Formula & Space group & Case & Method & Remark & Surface energy σ [J/m²] \\
\hline
(100) ordered In$_{0.6}$Ga$_{0.2}$Al$_{0.2}$Sb surface & Imm2, orthorhombic & d$_{slab}$ = 6.8 Å & vdW-DF3-opt1 & doubtful: it includes the strain energy of another functional's geometry & 0.57 \\
(110) Sc$_{5}$IrNi$_{4}$ surface & P4/mmm, tetragonal & d$_{slab}$ = 4.4 Å & vdW-DF2 & doubtful: it includes the strain energy of another functional's geometry & 1.12 \\
(001) HfVGe surface & P4/nmm, tetragonal & d$_{slab}$ = 21.6 Å & r2SCAN & - & 2.35 \\
(110) Fe$_{5}$O$_{8}$ surface & C2/m, monoclinic & d$_{slab}$ = 9.5 Å & r2SCAN+rVV10 & doubtful: it includes the strain energy of another functional's geometry & 1.12 \\